Simulation summary

amorphous In-Ga mixed oxide with a molar In-to-Ga ratio of 2:1, O atom (bonded to 4 In at 2.08 to 2.46 Å), undefected host, quenched structure no. 2 by LAK on r2SCAN geometries (remark: such values missed their lab check; a learned potential made the glass) -> ¹⁷O QCC (C_Q) 3.10 MHz
polar Pca2₁ phase of ZrO<sub>2</sub> with 12.5 cat.% In and 12.5 cat.% Ta, mechanically free, single SQS configuration Zr<sub>24</sub>In<sub>4</sub>Ta<sub>4</sub>O<sub>64</sub>, uniform polarization flip, spacer layers turn polar and polar layers turn into spacers by PBEsol (remark: the same calculation in r2SCAN+rVV10 missed its lab check; another path to the same state is lower; real films switch at far lower fields) -> intrinsic coercive field for forward switching, from the steepest slope of the energy path 10.6 MV/cm, intrinsic coercive field from the maximum slope of the switching path, backward 10.6 MV/cm
the gas-phase dissociative ionization e⁻ + TeOBr → TeO + Br⁺ + 2 e⁻ by PBE0-D3(BJ)//ωB97X-D3(BJ) (remark: not checked against measurements) -> E<sub>th</sub> (thermochemical, 0 K) 13.89 eV
reaction Ru(acac)2* + H* → Ru(acac)* + Hacac* on Ru/Si-terminated CsCl-type RuSi(110), Hacac: acetylacetone (enol), acac: acetylacetonate by rev-vdW-DF2 (remark: this method puts whole depositions too far uphill) -> reaction energy with each species adsorbed separately 0.49 eV